Calculated properties

At the DFT-r2SCAN level, orthorhombic AlZnAg2 (space group Pmm2, no. 25) shows a root-mean-square Fermi speed ⟨v_F²⟩^(1/2) of 11.78 10⁵ m/s, an a-axis plasma frequency of 7.52 eV, an ω_p,b of 8.40 eV and a c-axis plasma frequency of 7.19 eV. At the r2SCAN+rVV10 level, tetragonal MgCeSbN (space group P4/nmm, no. 129) shows a shear modulus of 39 GPa and a Young's modulus of elasticity of 98 GPa.